formula, symmetry, case, theory, reflectance at 589 nm [%], refractive index at 589 nm, extinction coefficient at 589 nm, refractive index at 193 nm, extinction coefficient at 193 nm
tetragonal Hf7Ru, "I4/mmm, No. 139", -, r2SCAN, 57.06, 2.907, 3.437, 1.449, 2.242
cubic AuSbAs, "P213, No. 198", -, PBEsol, 63.26, 3.727, 4.270, 1.085, 2.038
TaRu, P4/mmm, -1.5% uniaxial strain along [001], r2SCAN, 48.49, 3.909, 2.502, 1.540, 3.374
Ba2CdSeO6, Fm-3m, -, QSGW, 11.47, 2.024, 0.000, 2.085, 0.183